Simulation summary

Compound	Space group	Theory	Remark	Conduction-band effective mass [m_0]
ScTaN2O	Pmc2_1, no. 26	HSE06	-	0.70
In2Al5P3Sb4	R3m, no. 160	r2SCAN	doubtful: the gap is so narrow that the bands may be inverted	0.15
Zn2PbGeP4	I-4, no. 82	GLLB-SC	doubtful	0.35
MgHgSi2Sb4	I-4	r2SCAN	-	0.06